Computed values

InAl<sub>3</sub>P<sub>4</sub> in #215, platinum replacing indium, ordered alloy
functional: DD-RSH-CAM
lowest stable charge: -2 e

zinc-blende ZnS in F-43m, W on Zn's site, in the growth that favours it most, with chemical potentials relative to the elements of 0 eV for W and -0.61 eV for Zn
functional: r2SCAN with HSE06 band edges
remark: the defect may not keep this charge in a larger cell; an unsure finite-size correction; not checked against measurements
formation energy with Fermi level at valence band top (charge +4): 0.46 eV

zircon-type HfSiO<sub>4</sub>, fluorine replacing oxygen next to nitrogen replacing oxygen, charge -1, spin 1/2, about Cs symmetry, nucleus: Si with 1 N at 1.63 Å, 2 O at 1.65 Å and 1 Si at 2.64 Å, with the most spin
functional: hybrid DFT (HSE06)
remark: this charge is never the stable one
net spin on the atom (in its Voronoi cell): 0.403 electrons
net s spin on the atom (in its PAW sphere): 0.058 electrons
net p spin on the atom (in its PAW sphere): 0.129 electrons
net d spin on the atom (in its PAW sphere): 0.034 electrons

decomposition of surface-bound (CH<sub>3</sub>)<sub>3</sub>CNH<sub>2</sub> to surface-bound (CH<sub>3</sub>)<sub>3</sub>CNH and H on Mo(110) with 3.6 coadsorbed PF<sub>3</sub> per nm², cell cross-section 1.12 nm^2
functional: optB88-vdW//rev-vdW-DF2
remark: the same calculation in rev-vdW-DF2 missed its lab check on clean surfaces' barriers
activation barrier from the adsorbed reactant: 0.95 eV
energy of the transition state less that on the clean surface, both relative to the gas: -0.28 eV

zinc-blende AlAs in F-43m, Ga migration by the interstitial mechanism, path: the lowest for long-range travel, charge +1
functional: hybrid DFT (HSE06)
remark: not checked against measurements
migration barrier: 1.33 eV
migration volume (positive if pressure raises the barrier): 7.5 Å³
slope of the migration barrier with tensile biaxial strain in the (001) plane (minimum over orientations): -43 meV/%
slope of the migration barrier with tensile biaxial strain in the (001) plane (maximum over orientations): -25 meV/%
slope of the migration barrier with tensile strain under uniaxial stress along [110] (minimum over orientations): -87 meV/%
slope of the migration barrier with tensile strain under uniaxial stress along [110] (maximum over orientations): 45 meV/%

bare (111)-oriented Ir, band of the umbrella of CH3 bonded to Pt (2 modes per cell) at the reacting site after the step Pt(MeCp)Me3 → Pt(MeCp)Me2* + Me*, supercell cross-section 1.0 nm²
functional: r2SCAN+rVV10
remark: not checked against measurements; other bonds also changed, which the equation doesn't show; the product may have lower forms
infrared intensity (per cell, field normal to the surface): 7.7 km/mol

N<sub>2</sub> adsorbed on chlorinated rutile TiO<sub>2</sub>(110) with 2.6 terminal and 2.6 bridging Cl per nm², associative (non-dissociative) adsorption at 0.87 nm⁻²
functional: r2SCAN+rVV10
deformation energy of the surface: 0.04 eV
deformation energy of the adsorbate: 0.00 eV
interaction energy of the deformed adsorbate and surface: -0.47 eV
nonlocal dispersion term of the adsorption energy: -0.17 eV
zero-point energy change on adsorption: 0.05 eV
highest harmonic wavenumber of the adsorbate: 2436 cm-1

amorphous GaZnO_x (Ga/Zn = 5/1), O atom (neighbours Ga at 1.87 Å (which has 4 O), Ga at 1.88 Å (5 O), Ga at 1.89 Å (4 O); 2.45 Å from the defect) at an O vacancy (charge 0; the missing O was bonded to 2 Ga and 1 Zn; nearest metals Ga at 1.3 Å, Zn at 1.8 Å, Ga at 2.4 Å, Ga at 2.9 Å and Zn at 3.5 Å)
functional: DFT (r2SCAN)
remark: such values missed their lab check; a learned potential made the glass
quadrupole coupling C_Q of ¹⁷O: 5.05 MHz
field-gradient asymmetry η: 0.52

fluorinated m-HfO<sub>2</sub>(-111) with 18.3 F/nm², reaction Hf(CF3COO)* + F* + CF3COOH(g) → Hf(CF3COO)2* + HF(g) at a top Hf atom (originally bonded to 6 F; already out on the surface, 6.3 Å from its lattice site), reconstructed surface, 1.31 nm² cell
functional: RPBE//r2SCAN+rVV10
remark: not checked against measurements; the surface has many rebuilt forms, and lower ones may exist; the surface is metastable, as it has a lower form
reaction energy of the ligand's uptake: 0.36 eV

amorphous In-Ga-Zn-O (In:Ga:Zn = 1:3:6), In atom (neighbours O at 2.05, 2.07, 2.14, 2.24, 2.33 and 2.60 Å; nearest metal Zn at 2.98 Å), defect-free, melt-quenched sample 5
functional: LAK ΔSCF on r2SCAN geometries
remark: not checked against measurements; a learned potential made the glass
core-level In 3d binding-energy shift (relative to its element's mean in the defect-free film): 0.43 eV

hydroxylated (111) surface of bixbyite-type In<sub>2</sub>O<sub>3</sub>, bearing 3.4 bridging OH groups per square nanometre, reaction O-H* + O-In(NMe2)2* → (O)2In(NMe2)* + HNMe2 (later ligand exchange; following O-H* + In(NMe2)3 → O-In(NMe2)2* + HNMe2; the grafted In is bonded to two O of the surface), periodic surface cell, 1.78 nm²
functional: r2SCAN+rVV10
remark: other bonds change too
zero-point correction to the reaction energy (to the separated products): -0.01 eV

SiO2 on GaN(1-100), Ga dangling bond (backed by three N) with added H (charge +2; 0.3 Å into the amorphous SiO2 from the interface; nearest its centre are O at 1.7 Å, Ga at 1.8 Å and N at 2.0 Å) in a stack
functional: PBEsol on HSE06 geometries
remark: atoms' shifts narrowly missed their lab check; one small model of the interface; the passivant doesn't stay bonded at the defect; a bond of the stack has broken; the defect has rebonded away from its first site
initial-state N 1s binding-energy shift caused by the defect (one atom 3.1 Å from the defect's centre): 1.48 eV
initial-state O 1s binding-energy shift caused by the defect (one atom 3.3 Å from the defect's centre): 1.19 eV
initial-state Si 2p binding-energy shift caused by the defect (one atom 3.4 Å from the defect's centre): 1.08 eV
initial-state Ga 2p binding-energy shift caused by the defect (one atom 3.5 Å from the defect's centre): 1.04 eV
initial-state Ga 2p binding-energy shift caused by the defect (one atom 3.8 Å from the defect's centre): 1.15 eV
initial-state N 1s binding-energy shift caused by the defect (one atom 3.9 Å from the defect's centre): 1.40 eV

amorphous In-Ga-Zn-O (In:Ga:Zn = 3:2:1), H atom (neighbours Ga at 1.75 Å (which has 4 O), In at 2.16 Å (5 O), In at 2.36 Å (5 O); nearest O at 2.44 and 2.57 Å) at an O vacancy holding one H (charge +1; as H on metal; the missing O was bonded to 2 In and 1 Ga; nearest metals Ga at 1.8 Å, In at 2.2 Å, In at 2.3 Å, In at 3.6 Å and Ga at 3.7 Å)
functional: LAK on r2SCAN geometries
remark: such values missed their lab check, which had only other elements; a learned potential made the glass
quadrupole coupling C_Q of ²H: -0.037 MHz
field-gradient asymmetry η: 0.81

hydrogen-free silicon oxycarbide glass with 9 atomic percent carbon (simulated as Si<sub>42</sub>C<sub>10</sub>O<sub>64</sub>), reaction Si-O + CH3OH → Si-OCH3 + H-O of one molecule with one Si-O bond, single 1.67 Å bond picked for low TS energy, attacked Si 4-fold coordinated by O, leaving O 2-fold coordinated by Si, bond angle at that O 133°
functional: r2SCAN+rVV10
remark: this method missed its lab check on reaction energies; the glass is a bond-switching model
reaction energy (from the free gas and the empty glass, negative if favourable): -1.73 eV

interfacial Ag in the Mo(110)/Ta-TaN(0001) coincidence interface (Ta-terminated TaN, WC structure type), 1.05 nm² of interface per solute atom, surface cell ratio 15:14, relative rotation 0.4°, residual TaN strain 1.4% / -0.7%
functional: RPBE
remark: not checked against measurements; an idealized interface, with no sites tried inside the TaN
segregation energy from a substitutional site in bulk Mo (negative if bound) (most stable site): -0.48 eV

amorphous InZnO_x (In/Zn = 1/3), Zn atom (bonded to 4 O; 3.88 Å from the defect) at an O vacancy with one H 3.0 Å away (charge -1; as H on metal; the missing O was bonded to 1 In and 3 Zn; the metals nearest to the vacant site are Zn at 1.4 Å, Zn at 1.5 Å, In at 2.1 Å, Zn at 2.5 Å and Zn at 3.2 Å)
functional: DFT (r2SCAN)
remark: not checked against measurements; a learned potential made the glass; it may ionize in a larger cell; metals trap two of the electrons, and in HSE06 such forms are almost never as stable as charge +1; without the cell's charged background, about 0.2 eV higher per unit of positive charge; with the core hole its sign may differ
initial-state Zn 1s binding-energy shift (relative to its element's mean in the defect-free film): -0.01 eV
initial-state Zn 1s binding-energy shift (relative to the same atom without the defect): -0.20 eV